Simulation summary

Al(110) surface carrying 13.3 adsorbed oxygen atoms per nm², with no termination before adsorption, 0.90 nm^2 surface supercell by r2SCAN+rVV10 (remark: a rebuilt layer, which a real surface needn't reach) → number of severed backbonds in the slab cell 44
amorphous InGaZnO4 cooled from the melt at 3 K/ps, In atom (bonded to 5 O; to 6 O without the defect; 2.48 Å from the defect) at an O vacancy (charge +2; the missing O was bonded to 2 In and 1 Ga; nearest metals In at 2.5 Å, In at 2.6 Å, Ga at 2.6 Å, Ga at 3.2 Å and Zn at 3.2 Å) by HSE06 on r2SCAN geometries (remark: such values missed their lab check, which had only other elements; a learned potential made the glass) → ¹¹⁵In quadrupolar coupling constant C_Q -273 MHz
polar orthorhombic (Pca21) Hf0.5Zr0.5O2 with Ti on 6.25% of the cation sites, (111) film at -1% biaxial strain, one quasi-random Hf15Zr15Ti2O64 cell, single domain, axis 1 the long one and 3 along the polarization as counted from fluorite by PBEsol (remark: not checked against measurements) → stiffness tensor element c44 85 GPa, stiffness tensor element c55 89 GPa, stiffness tensor element c66 130 GPa
amorphous indium gallium oxide with an atomic In:Ga ratio of 3:1, O atom (bonded to 1 In and 2 Ga; to 2 In and 2 Ga without the defect; 2.57 Å from the defect) at an O vacancy holding one H (charge +1; as H on metal; the missing O was bonded to 1 In and 2 Ga; nearest metals Ga at 1.7 Å, In at 2.2 Å, Ga at 2.4 Å, Ga at 2.7 Å and Ga at 3.5 Å) by LAK on r2SCAN geometries (remark: such values missed their lab check; a learned potential made the glass) → ¹⁷O C_Q 4.96 MHz
CoSi2 (cobalt disilicide) [Fm-3m], CaF2-type, under pure shear stress on (001) along [110] by r²SCAN (remark: not checked against measurements; approximate; only a few wavevectors were tested) → σ_true at first loss of stability (by phonon softening) 9.76 GPa, critical engineering shear strain γc for the first lattice instability 11.1 %
gas-phase reaction SiMe(OMe)3 + HF → SiMeF(OMe)2 + MeOH by CCSD(T)//PBE0-D3(BJ) (remark: not checked against measurements; the barrier from the reactants' complex may be much higher) → single-step enthalpy barrier at 298 K from separated reactants 58.7 kJ/mol
Al3 Ru2 [I4/mmm], fluorine at an interstitial site (F(i)), lowest-energy site, F coordinated by 3 Al and 1 Ru, relative to gas-phase F2 by r2SCAN+rVV10 on rescaled r2SCAN geometries (remark: not checked against measurements) → energy of solution ΔE_sol (ZPE not included) -0.35 eV, solution energy with zero-point vibrational energy (ZPVE) evaluated at the r2SCAN level -0.33 eV
V_O in amorphous In-Ga-Zn-O (In:Ga:Zn = 4:1:1 at. ratio), mean over samples by DD-PBE0 (remark: a learned potential made the glass; not checked against measurements; some of its traps are shallow in r2SCAN, and may ionise in a larger cell) → +2/0 transition level depth below the conduction band edge, from the global-minimum site of each charge state -0.15 eV